## otherwise H-covered Si(110), band of the Si-H stretch of SiH bonded to three Si (3 modes per cell) at the reacting site after the step PH3(g) → PH2* + H* (at two bonded surface atoms (bare Si and bare Si)), 1.3 nm² cell
rev-vdW-DF2 results
remark: not checked against measurements; the product may have lower forms
surface-normal component of the infrared intensity per cell: 24 km/mol

## α-quartz SiO2(0001) with 9.7 geminal silanols per nm², band of the bend of OH bonded to Si (mixed with the antisymmetric Si-O stretch of OH bonded to Si; motion of the slab's own bonds; the lower in wavenumber of 2 such; 5 modes per cell), 1.4 nm² cell
rev-vdW-DF2 results
remark: not checked against measurements
surface-normal component of the infrared intensity per cell: 180 km/mol